{"compound": "LaZrNbO6", "space_group": "P-31c", "system": "in the unit cell of LaTiNbO6", "method": "DFT-HSE06", "elastic constant C13 [GPa]": 136.2, "elastic constant C33 [GPa]": 197.7, "elastic constant C44 [GPa]": 68.08, "Poisson's ratio (Hill average)": 0.363, "longitudinal speed of sound in a polycrystal [km/s]": 6.783, "transverse speed of sound in a polycrystal [km/s]": 3.149}
{"compound": "SrPdSb2O6", "space_group": "R3", "method": "DFT-r2SCAN", "remark": "doubtful: the cell is unstable against strain in DFT", "elastic constant C13 [GPa]": 7.78, "elastic constant C44 [GPa]": 6.16}
{"compound": "Ir2Si", "space_group": "I4/mmm", "system": "in the unit cell of Pt2Si", "method": "DFT-r2SCAN", "elastic constant C13 [GPa]": 132.4, "elastic constant C33 [GPa]": 310.1, "elastic constant C44 [GPa]": 40.90, "Poisson's ratio (Hill average)": 0.381}
{"compound": "ScTiTaO6", "space_group": "P-31c", "method": "DFT-r2SCAN", "elastic constant C13 [GPa]": 117.1, "elastic constant C33 [GPa]": 223.4, "elastic constant C44 [GPa]": 98.25, "Poisson's ratio (Hill average)": 0.281, "longitudinal speed of sound in a polycrystal [km/s]": 7.293, "transverse speed of sound in a polycrystal [km/s]": 4.027}
{"compound": "MgCu2I4", "space_group": "I-42m", "method": "DFT-PBEsol", "elastic constant C13 [GPa]": 16.28, "elastic constant C33 [GPa]": 25.79, "elastic constant C44 [GPa]": 12.74, "Poisson's ratio (Hill average)": 0.298, "longitudinal speed of sound in a polycrystal [km/s]": 2.635, "transverse speed of sound in a polycrystal [km/s]": 1.414}
{"compound": "Rb2K2CdP2", "space_group": "R-3m", "method": "DFT-r2SCAN", "elastic constant C13 [GPa]": 6.77, "elastic constant C33 [GPa]": 39.56, "elastic constant C44 [GPa]": 5.26, "Poisson's ratio (Hill average)": 0.294, "longitudinal speed of sound in a polycrystal [km/s]": 3.190, "transverse speed of sound in a polycrystal [km/s]": 1.725}
{"compound": "HgAt2", "space_group": "I-42d", "method": "DFT-r2SCAN", "elastic constant C13 [GPa]": 7.92, "elastic constant C33 [GPa]": 13.55, "elastic constant C44 [GPa]": 7.56, "Poisson's ratio (Hill average)": 0.277, "longitudinal speed of sound in a polycrystal [km/s]": 1.397, "transverse speed of sound in a polycrystal [km/s]": 0.775}
{"compound": "Cs2TlCl5", "space_group": "I4mm", "method": "DFT-PBEsol", "elastic constant C13 [GPa]": 8.72, "elastic constant C33 [GPa]": 14.44, "elastic constant C44 [GPa]": 2.78, "Poisson's ratio (Hill average)": 0.362, "longitudinal speed of sound in a polycrystal [km/s]": 1.971, "transverse speed of sound in a polycrystal [km/s]": 0.918}
{"compound": "CaGe2S3", "space_group": "P-3m1", "method": "DFT-PBEsol", "elastic constant C13 [GPa]": 48.18, "elastic constant C33 [GPa]": 114.2, "elastic constant C44 [GPa]": 62.87, "Poisson's ratio (Hill average)": 0.228, "longitudinal speed of sound in a polycrystal [km/s]": 5.814, "transverse speed of sound in a polycrystal [km/s]": 3.453}
{"compound": "TaRhCo2", "space_group": "P4/mmm", "method": "DFT-PBEsol", "elastic constant C13 [GPa]": 199.2, "elastic constant C33 [GPa]": 411.3, "elastic constant C44 [GPa]": 196.4, "Poisson's ratio (Hill average)": 0.269, "longitudinal speed of sound in a polycrystal [km/s]": 6.012, "transverse speed of sound in a polycrystal [km/s]": 3.382}
{"compound": "ordered ZnSe0.2Te0.8", "space_group": "I-4", "method": "DFT-PBEsol", "elastic constant C13 [GPa]": 42.46, "elastic constant C33 [GPa]": 74.22, "elastic constant C44 [GPa]": 33.64, "Poisson's ratio (Hill average)": 0.297, "longitudinal speed of sound in a polycrystal [km/s]": 3.902, "transverse speed of sound in a polycrystal [km/s]": 2.096}
{"compound": "CaLaZn", "space_group": "I4mm", "method": "vdW-DF-cx", "elastic constant C13 [GPa]": 26.68, "elastic constant C33 [GPa]": 57.30, "elastic constant C44 [GPa]": 29.12, "Poisson's ratio (Hill average)": 0.225, "longitudinal speed of sound in a polycrystal [km/s]": 3.805, "transverse speed of sound in a polycrystal [km/s]": 2.266}
{"compound": "HfMn2Zn3", "space_group": "P4/mmm", "method": "DFT-HSE06", "remark": "not the ground state", "elastic constant C13 [GPa]": 71.27, "elastic constant C33 [GPa]": 99.32, "elastic constant C44 [GPa]": 83.07, "largest spin moment on one atom [μB]": 4.356, "Poisson's ratio (Hill average)": 0.274}
{"compound": "Fe6CGe2", "space_group": "P-62m", "method": "DFT-r2SCAN", "elastic constant C13 [GPa]": 140.9, "elastic constant C33 [GPa]": 277.3, "elastic constant C44 [GPa]": 114.7, "largest spin moment on one atom [μB]": 2.489, "Poisson's ratio (Hill average)": 0.323, "longitudinal speed of sound in a polycrystal [km/s]": 5.970}
{"compound": "ordered Fe2Ga0.5Al2.5", "space_group": "P4/mmm", "system": "moments aligned ferromagnetically", "method": "DFT-PBEsol", "elastic constant C13 [GPa]": 117.9, "elastic constant C33 [GPa]": 161.7, "elastic constant C44 [GPa]": 118.1, "largest spin moment on one atom [μB]": 0.757, "Poisson's ratio (Hill average)": 0.262, "longitudinal speed of sound in a polycrystal [km/s]": 6.698}
{"compound": "LiAgIn2Se4", "space_group": "I-4", "method": "DFT-PBEsol", "elastic constant C13 [GPa]": 36.35, "elastic constant C33 [GPa]": 53.40, "elastic constant C44 [GPa]": 19.70, "Poisson's ratio (Hill average)": 0.351, "longitudinal speed of sound in a polycrystal [km/s]": 3.392, "transverse speed of sound in a polycrystal [km/s]": 1.625}